Computed values

Task: estimate the r2SCAN-D4//ωB97X-D3(BJ) result for the gas-phase dissociative ionization e⁻ + GaMeBr2 → GaMeBr⁺ + Br + 2 e⁻ (remark: not checked against measurements).
Answer: thermochemical threshold energy at 0 K 10.74 eV

Q: What does transition-state theory on rev-vdW-DF2//r2SCAN+rVV10 (no better than guessing on published processes) give for the initial uptake of MoO2Cl2 after the inhibitor butanethiol (100 Pa; a full layer wherever it stays) on WO3 (amorphous, OH: 4.1 nm⁻², W native oxide model) vs HfO2 (amorphous, OH: 6.7 nm⁻²) (precursor pressure of 10 Pa) (remark: this method missed its lab check on sticking probabilities; first steps on ideal surfaces, not a film's selectivity; one patch of a glass that a learned potential made; the limits are for a further step that takes 1 s or no time; this approach missed its lab check on selectivity; uptake on oxidised W is rough)?
A: The lower limit of log10 of the uptake rate on oxidised W over that on HfO2 (250 °C) is -2.9 and the upper limit of log10 of the uptake rate on oxidised W over that on HfO2 (250 °C) is 3.2.